{"formula": "a-InGaZnO₄ model prepared by cooling at 270 K/ps", "case": "O atom (bonded to 3 In; 3.34 Å from the defect) at an O vacancy (charge 0; the missing O was bonded to 3 In and 1 Ga; nearest metals In at 1.5 Å, In at 2.1 Å, In at 2.4 Å, Ga at 2.8 Å and In at 3.7 Å)", "xc": "r2SCAN meta-GGA", "remark": "not checked against measurements; a learned potential made the glass; with the core hole its sign may differ", "initial-state contribution to the O 1s binding energy shift from the average over O atoms in the defect-free film [eV]": -0.28, "initial-state chemical shift of the O 1s XPS binding energy from the same atom's defect-free value [eV]": -0.01}